Computed values

P42/mnm SnO2 with [Cl_O] = 1.7×10²¹ cm⁻³ (3.12% of O sites), periodic array of neutral dopants, at the undoped r2SCAN lattice, site symmetry mm2 by r2SCAN (remark: not checked against measurements; another form is close in energy, and other methods may prefer it) → mean nearest-neighbour distance of chlorine 2.388 angstrom, shortest bond length around Cl 2.358 angstrom, longest bond length around Cl 2.403 angstrom, off-centre displacement of chlorine 0.06 angstrom, average first-shell distance around the replaced atom in the undoped lattice 2.064 angstrom, mean normal strain (ε_xx + ε_yy + ε_zz)/3 on freeing the cell 1.064 %